Calculated properties

TiAu$_{4}$Zn$_{3}$ [No. 123] / HSE06 / density of states within about 0.4 eV of the Fermi level: 0.376 states/eV per atom
La$_{2}$AgAl$_{7}$ [No. 115] / r2SCAN+D3(BJ)-ATM+SOC / density of states within about 0.4 eV of the Fermi level: 0.328 states/eV per atom
MgTi$_{4}$S$_{8}$ [No. 166], N replacing S (N$_{\mathrm{S}}$) (3-fold site), 1/32 substitution / vdW-DF3-opt1 / density of states within about 0.4 eV of the Fermi level: 0.444 states/eV per atom
Sc$_{2}$AsSe [No. 123], neutral Se on the Sc site (Se$_{\mathrm{Sc}}$) (next to 4 As and 2 Se), 32-atom simulation cell / PBEsol / density of states within about 0.4 eV of the Fermi level: 0.434 states/eV per atom
InGa$_{3}$As$_{4}$ [No. 221] / HSE06 / density of states within about 0.4 eV of the Fermi level: 0.411 states/eV per atom
Y$_{6}$Se$_{2}$S$_{3}$ [No. 2], neutral Se on the Y site (Se$_{\mathrm{Y}}$) (next to 3 S and 3 Se), 33-atom simulation cell / HSE06 / density of states within about 0.4 eV of the Fermi level: 0.477 states/eV per atom
CaZn [No. 166], Al replacing Zn (Al$_{\mathrm{Zn}}$), 1/14 substitution / PBEsol / density of states within about 0.4 eV of the Fermi level: 0.740 states/eV per atom
Sc$_{8}$ZnCuSe$_{2}$S$_{4}$ [No. 12] / N12 / density of states within about 0.4 eV of the Fermi level: 0.568 states/eV per atom
Sr3In7Ga4 [P-1], neutral Sr-on-In antisite (5-fold site), 28-atom cell / optB88-vdW / density of states within about 0.4 eV of the Fermi level: 0.384 states/eV per atom
Sr2HfAlO6 [Fm-3m] / r2SCAN / density of states within about 0.4 eV of the Fermi level: 0.504 states/eV per atom
BaIrRhO$_{6}$ [No. 149], neutral Li interstitial (Li$_{\mathrm{i}}$), 27-atom simulation cell / r2SCAN (remark: doubtful: the average over energy may be far from the value at the Fermi level itself, and can even change the other way) / density of states within about 0.4 eV of the Fermi level: 0.652 states/eV per atom
C15 ScAl$_{2}$ [No. 227], Ge replacing Al (Ge$_{\mathrm{Al}}$), 1/16 substitution / optB88-vdW / density of states within about 0.4 eV of the Fermi level: 0.511 states/eV per atom
Ge$_{14}$Sb$_{2}$Se$_{19}$ [No. 1], near configuration / HSE06 / density of states within about 0.4 eV of the Fermi level: 0.270 states/eV per atom
Ru2NiCuAl4 [Cm] / HSE06 / density of states within about 0.4 eV of the Fermi level: 0.214 states/eV per atom
Ba2PtInO6 [Fm-3m], neutral B interstitial, 30-atom cell / HSEsol / density of states within about 0.4 eV of the Fermi level: 0.000 states/eV per atom
CsCl-type RuSi [Pm-3m] / r2SCAN+SOC / density of states within about 0.4 eV of the Fermi level: 0.138 states/eV per atom
Ti$_{2}$Mo$_{3}$Si$_{4}$ [No. 14], Sb replacing Si (Sb$_{\mathrm{Si}}$) (next to 4 Mo, 1 Si and 4 Ti), 1/16 substitution / PBEsol / density of states within about 0.4 eV of the Fermi level: 0.729 states/eV per atom
MgAuP [No. 156] / MN15-L / density of states within about 0.4 eV of the Fermi level: 0.191 states/eV per atom
Hf$_{3}$ZrTi$_{4}$As$_{4}$ [No. 38] / LDA / density of states within about 0.4 eV of the Fermi level: 0.578 states/eV per atom
Y6RuSb2 [P-62m] / HSE06 / density of states within about 0.4 eV of the Fermi level: 0.754 states/eV per atom
MnSn$_{2}$ [No. 140] / TASK / density of states within about 0.4 eV of the Fermi level: 0.541 states/eV per atom / spin polarisation near the Fermi level: -32.32 % / largest spin moment on one atom: 3.429 μB; vs experiment: ordered moment 2.33 μB (tetragonal, for Mn, 4.2 K)
RhPd$_{3}$ [No. 221] / LDA / density of states within about 0.4 eV of the Fermi level: 1.702 states/eV per atom
Sr4Bi2Sb [I-42d], neutral Sb vacancy, 28-atom cell / PBEsol / density of states within about 0.4 eV of the Fermi level: 0.422 states/eV per atom
Sc$_{2}$Co$_{3}$Cu$_{3}$Au [No. 8] / PBEsol / density of states within about 0.4 eV of the Fermi level: 0.719 states/eV per atom / spin polarisation near the Fermi level: -31.20 % / largest spin moment on one atom: 1.299 μB
Fr2WF6 [Fm-3m], neutral Fr vacancy, 36-atom cell / TM (remark: doubtful: the average over energy may be far from the value at the Fermi level itself, and can even change the other way) / density of states within about 0.4 eV of the Fermi level: 0.960 states/eV per atom
HfSnS2Te2 [P-3m1] / HSE06+D3(BJ) (remark: doubtful) / density of states within about 0.4 eV of the Fermi level: 0.140 states/eV per atom
La$_{2}$AgCu [No. 31] / r2SCAN / density of states within about 0.4 eV of the Fermi level: 0.862 states/eV per atom
ScIr$_{2}$Ga$_{4}$ [No. 166], Si replacing Ga (Si$_{\mathrm{Ga}}$) (10-fold site), 1/16 substitution / rev-vdW-DF2 / density of states within about 0.4 eV of the Fermi level: 0.439 states/eV per atom
IrPtSi$_{4}$ [No. 70], Sb replacing Si (Sb$_{\mathrm{Si}}$), 1/16 substitution / BLYP / density of states within about 0.4 eV of the Fermi level: 0.210 states/eV per atom
Nb$_{3}$C$_{2}$ [No. 127] / r2SCAN / density of states within about 0.4 eV of the Fermi level: 0.431 states/eV per atom / shear modulus (Hill average): 143.2 GPa / Young's modulus (Hill average): 364.5 GPa / elastic constant C11: 471.0 GPa / elastic constant C12: 190.6 GPa / elastic constant C13: 159.9 GPa
Y8InSn5 [I-4], neutral Y-on-Sn antisite (site 2 of 2), 28-atom cell / SG4 / density of states within about 0.4 eV of the Fermi level: 0.804 states/eV per atom
La2ScZrAs4 [P2/m], neutral Sc vacancy, 32-atom cell / HSE06 / density of states within about 0.4 eV of the Fermi level: 0.153 states/eV per atom